Calculations on rhombohedral LuBiMg2O6 in R3 with r²SCAN yield a shear modulus μ of 79 GPa and a Young's modulus of 200 GPa. Calculations on cubic K3TeF in Pm-3m with r2SCAN+rVV10 yield a shear modulus μ of 17 GPa and a Young's modulus of 41 GPa. With r2SCAN+U, we obtain for triclinic Rb6Fe6SnSi17O48 in P1 a shear modulus μ of 22 GPa and a Young's modulus of 57 GPa. With r2SCAN+rVV10, we obtain for trigonal Sr4Th8Sn3Bi4Sb5 in P3m1 a shear modulus μ of 33 GPa and a Young's modulus of 83 GPa. With r²SCAN, we obtain for monoclinic Bi14SnTcAs8S12 in Pm a shear modulus μ of 18 GPa and a Young's modulus of 43 GPa. With r²SCAN, we obtain for rhombohedral ordered Sr0.5Ca0.5O in R-3m a shear modulus μ of 68 GPa and a Young's modulus of 167 GPa. With r2SCAN+rVV10, we obtain for tetragonal LiHg2InTe4 in I-42m a shear modulus μ of 12 GPa and a Young's modulus of 33 GPa. Calculations on trigonal Cd3Sn2TeI4Br4 in P-3m1 with r2SCAN+rVV10 yield a shear modulus μ of 10 GPa. With r²SCAN, we obtain for monoclinic AgAu2Al3O6 in C2/m a shear modulus μ of 76 GPa and a Young's modulus of 200 GPa. Calculations on monoclinic Ca4Ga7AlO16 in P2_1 with r²SCAN yield a shear modulus μ of 43 GPa and a Young's modulus of 111 GPa. With r2SCAN+U, we obtain for Ni17Rh2O20 in P1 a shear modulus μ of 100 GPa and a Young's modulus of 257 GPa. Calculations on monoclinic Lu2CrO6 in P2_1/m with r2SCAN+U yield a shear modulus μ of 43 GPa and a Young's modulus of 110 GPa. Calculations on monoclinic HfW7 in C2/m with r²SCAN yield a shear modulus μ of 126 GPa and a Young's modulus of 329 GPa. With r2SCAN+rVV10, we obtain for triclinic Mg20Sb13 in P-1 a shear modulus μ of 14 GPa and a Young's modulus of 37 GPa. Calculations on triclinic MnVO3 in P-1 with r²SCAN yield a shear modulus μ of 68 GPa and a Young's modulus of 181 GPa. With r2SCAN+rVV10, we obtain for NaLiNi3Ga5 in P4/nmm a shear modulus μ of 39 GPa and a Young's modulus of 101 GPa.